manganese chromium bromide Mn2CrBr6 (Pnnm, No. 58), element: Cr
functional: r2SCAN+U+V (U and V by linear response)
band gap by r2SCAN+U+V: 3.37 eV